Calculated properties

DFT (PBEsol) run on ceria (CeO2) (Fm-3m) finished: maximum phonon frequency at Γ with the non-analytical term correction = 531 cm^-1, wavenumber of the LO mode at the zone centre = 531 cm^-1 [experimental value: zone-centre LO phonon 597 cm⁻¹ (fluorite)]
revTPSS run on rock-salt YbS (remark: the same as without the splitting, since it is a metal in revTPSS) finished: maximum phonon frequency at Γ with the non-analytical term correction = 245 cm^-1 [experimental value: zone-centre LO phonon 272 cm⁻¹ (300 K)]
PBE+D3 run on RuO2 (P42/mnm) (remark: the same as without the splitting, since it is a metal in PBE+D3) finished: maximum phonon frequency at Γ with the non-analytical term correction = 698 cm^-1
revPBE+D3 run on NaCl-type AgF (remark: the same as without the splitting, since it is a metal in revPBE+D3) finished: maximum phonon frequency at Γ with the non-analytical term correction = 178 cm^-1 [experimental value: zone-centre LO phonon 9.6 THz (NaCl structure)]
HSE06 hybrid DFT run on tetragonal TbPO₄ (I4₁/amd) finished: maximum phonon frequency at Γ with the non-analytical term correction = 1200 cm^-1
DFT-LDA run on β-K₂SO₄ finished: maximum phonon frequency at Γ with the non-analytical term correction = 1193 cm^-1
B3LYP run on cubic CdF₂ finished: maximum phonon frequency at Γ with the non-analytical term correction = 376 cm^-1, wavenumber of the LO mode at the zone centre = 376 cm^-1 [experimental value: zone-centre LO phonon 380 cm⁻¹ (fluorite, 298 K)]
r2SCAN0 run on 1T-PtS₂ finished: maximum phonon frequency at Γ with the non-analytical term correction = 358 cm^-1